First-principles data

amorphous Al2O3 with 7.2 OH per nm², surface O atom (bonded to 2 H and Al; donating an H bond to I; 0.1 Å below the adsorbate-free surface's top heavy atom) beside reacted HI (split into I (with no bond to the surface) and H (on O)), coverage 0.90 per nm² | r²SCAN on r²SCAN+rVV10 geometries (remark: one small patch, and a learned potential made the glass; the surface is metastable, as it has a lower form; other products may be lower) | ground-state Bader charge of O: -1.43 e | final-state partial charge on O from Bader analysis, including the charge of the core hole: -1.02 e
low quartz (SiO2), O_i–S_O complex, net charge 0 e | r²SCAN | mean QTAIM charge q(O) of 3 atoms 3.1 Å from the centre of the defect: -1.61 e | mean QTAIM charge q(O) of 2 atoms 3.2 Å from the centre of the defect: -1.62 e | Bader charge of one O atom 3.5 Å from the defect center: -1.62 e | mean QTAIM charge q(Si) of 2 atoms 3.5 Å from the centre of the defect: 3.23 e | mean QTAIM charge q(O) of 2 atoms 3.8 Å from the centre of the defect: -1.62 e
non-crystalline InGaZnO4 carrying 6.9 OH per nm² of surface, O atom (in C6H15O3Si; bonded to C and Si; accepting an H bond from O; one of 2 alike) of the adsorbed product of the step O-H* + Si(OEt)4 → O-Si(OEt)3* + EtOH, surface concentration Γ = 0.86 nm⁻² | r²SCAN on r²SCAN+rVV10 geometries (remark: one small patch, and a learned potential made the glass; the surface is metastable, as it has a lower form; the product may have lower forms) | ground-state Bader charge of O: -1.38 e | final-state partial charge on O from Bader analysis, including the charge of the core hole: -0.78 e | core-hole-induced increase in the adsorbate's Bader electron count (overestimates CT): 0.12 | peak-to-peak variation of the initial-state oxygen 1s shift among like atoms: 0.11 eV
hydroxylated m-HfO2(-111) slab with 2.3 singly coordinated and 2.3 bridge-bonded OH groups per nm² of surface, surface O atom (bonded to Hf, and to Hf of the adsorbate; 0.3 Å above the adsorbate-free surface's top heavy atom) beside the adsorbed product of the step O-H* + O-Hf(NEt2)3* → (O)2Hf(NEt2)2* + HNEt2 (earlier: Hf(NEt2)4 binds at O-H and loses NEt2 as HNEt2), surface concentration Γ = 0.76 nm⁻² | r²SCAN on r²SCAN+rVV10 geometries (remark: the product may have lower forms) | ground-state Bader charge of O: -1.22 e | final-state partial charge on O from Bader analysis, including the charge of the core hole: -0.73 e